Simulation summary

bixbyite In2O3, Ru-on-In substitution, charge +2, spin 3/2, on the In site with 6 O at a mean 2.18 Å, about S6 symmetry; r²SCAN on HSE06 geometries; net spin on all the In atoms: 0.07 electrons; net spin on all the O atoms: 0.86 electrons; net spin on all the Ru atoms: 2.07 electrons